{"compound": "TaPdAu4", "space_group": "C2/m", "method": "r2SCAN meta-GGA", "color coordinate L*": 76, "redness (a*)": 3, "CIELAB b* (+ yellow, − blue)": -4, "chroma in the CIE L*a*b* colour space": 5}